formula  space group  method  ΔHf [eV atom⁻¹]
InAlAsSb  No. 160  PBE  -0.2